## β-Si3N4 (P63/m), Au on Si's site, charge -3, Au relaxed off the site
hybrid DFT (HSE06) results
Au–N distance (4th nearest N among the neighbors of Au and of its original site): 2.45 Å
Au–N stretching force constant for the 4th nearest N among the neighbors of Au and of its initial site: 2.0 eV/Å²